At the SOGGA11 level, AuAgCuPt2Ba [Cccm] (SL with (m, n) = (1, 1)) (remark: doubtful: it includes the strain energy of another functional's geometry) shows a heat of formation of -0.3 eV/atom.
At the hybrid DFT (HSE06) level, NbS [P-6m2] (remark: doubtful: it includes the strain energy of another functional's geometry) shows a heat of formation of -1.0 eV/atom.